With r2SCAN+rVV10//rev-vdW-DF2, we obtain for CCHCHCHC* → CHCHCHC* + C* on Al-terminated θ-CuAl2(001) (remark: the same calculation in rev-vdW-DF2 missed its lab check) an energy barrier for the surface reaction from the adsorbed initial state of 1.51 eV.